DFT results

Within rev-vdW-DF2, the C(CH3)CH2CH2CHCH ring adsorbed on Rh(211) is found to have a shortest interfacial C–Rh bond, adsorbate C to surface Rh of 2.11 Å and a longest intra-adsorbate C-C bond length of 1.55 Å.